First-principles data

When ZnSnGe2N4 (Cm, no. 8) is calculated with MACE-MPA-0+D3(BJ) (machine-learned potential), the formation energy from the elements is 0.0 eV per atom.

When sodium manganese dioxide (NaMnO2) (P-1, no. 2) (under biaxial strain of -2.4% in the (001) plane) is calculated with PBEsol, the net spin moment is 0.0 Bohr magnetons per atom.

We ran EAM (force field) on L12 Pd3Au (Pm-3m) (+2% biaxial strain in the (110) plane) and found that its softest optical mode frequency at q = 0 (negative if unstable) is 102.0 cm-1.

When ordered InTe0.5Se0.375S0.125 (P3m1, no. 156) is calculated with PBE+D3(BJ), the volume per atom is 32 A^3/atom.